First-principles data

According to HSE06+SOC, electrons as charge carriers in BaSe$_{3}$ [No. 113] has a peak τ-scaled power factor σS²/τ at 300 K under the constraint abs(S) ≥ 100 μV K⁻¹ of 5.5 ×10¹⁰ W/(m K² s) and a peak τ-scaled power factor σS²/τ at 600 K under the constraint abs(S) ≥ 100 μV K⁻¹ of 28 ×10¹⁰ W/(m K² s).
According to r²SCAN, kyanite (Al2SiO5) [P-1] has an Al RMS displacement per axis at 0 K of 0.042 Å, a Si RMS displacement per axis at 0 K of 0.037 Å and an O RMS displacement per axis at 0 K of 0.048 Å.